Within DFT-r2SCAN, orthorhombic SrCaNb<sub>2</sub>O<sub>7</sub> [No. 63] is found to have a theoretical density of 4.67 g/cm³ and a cohesive energy E<sub>c</sub> of 6.49 eV atom⁻¹.
Within r²SCAN+rVV10, AgGa(SO4)2 [C2/m] is found to have a theoretical density of 4.28 g/cm³, a formation energy with respect to competing phases of -4 meV/atom and a cohesive energy E<sub>c</sub> of 4.41 eV atom⁻¹.
In the lab, Bi2MoO6 (γ, Pca21) shows a density of 8.26 g/cm³ (observed density). Within DFT-r2SCAN, orthorhombic Bi<sub>2</sub>MoO<sub>6</sub> [No. 64] is found to have a theoretical density of 8.41 g/cm³, a formation energy with respect to competing phases of 59 meV/atom and a cohesive energy E<sub>c</sub> of 4.71 eV atom⁻¹.
Within r²SCAN+rVV10, monoclinic Hg<sub>2</sub>ZnTe<sub>3</sub> [No. 9] is found to have a theoretical density of 7.28 g/cm³, a formation energy with respect to competing phases of 5 meV/atom and a cohesive energy E<sub>c</sub> of 2.06 eV atom⁻¹.